{"compound": "AlGa5N6", "space_group": "Cm", "system": "(100) plane strained biaxially by +3%", "method": "GFN1-xTB (tight binding)", "energy relative to the unstrained cell [meV/atom]": 13.59, "mean in-plane stress, positive in tension [GPa]": 5.412}
{"compound": "ordered Mo0.5W0.5O3", "space_group": "P4/mmm", "system": "+1.5% equibiaxial strain in (001), other strain components zero", "method": "PET-OMat-S (machine-learned potential)", "energy relative to the unstrained cell [meV/atom]": 11.20, "mean in-plane stress, positive in tension [GPa]": 8.219}
{"compound": "LaMgTl", "space_group": "P-62m", "system": "+0.8% axial strain in the [11-20] direction", "method": "DFT-PBEsol", "energy relative to the unstrained cell [meV/atom]": 0.394, "uniaxial stress, positive in tension [GPa]": 0.541}
{"compound": "HfS2Se2Zr", "space_group": "P-3m1", "system": "+3% axial strain in the [1-100] direction", "method": "r2SCAN+rVV10", "energy relative to the unstrained cell [meV/atom]": 8.135, "uniaxial stress, positive in tension [GPa]": 3.650}
{"compound": "ordered AlAs0.5Sb0.5", "space_group": "R3m", "system": "(11-20) plane strained biaxially by -2%", "method": "CHGNet 0.3.0 (machine-learned potential)", "energy relative to the unstrained cell [meV/atom]": 2.869, "mean in-plane stress, positive in tension [GPa]": -0.902}
{"compound": "Al2GaLu4O12Sc", "space_group": "R3", "system": "+2.4% axial strain in the [1-100] direction", "method": "SevenNet-0 (machine-learned potential)", "energy relative to the unstrained cell [meV/atom]": 4.285, "uniaxial stress, positive in tension [GPa]": 4.869}
{"compound": "Li3PS4", "space_group": "I-42m", "system": "-2% axial strain in the [110] direction", "method": "DFT-PBEsol", "energy relative to the unstrained cell [meV/atom]": 0.688, "uniaxial stress, positive in tension [GPa]": -0.586}
{"compound": "ordered Mg0.75Zn0.25O", "space_group": "Pm-3m", "system": "(001) plane strained biaxially by -0.8%", "method": "PET-MAD-S 1.6 (machine-learned potential)", "energy relative to the unstrained cell [meV/atom]": 1.212, "mean in-plane stress, positive in tension [GPa]": -2.654}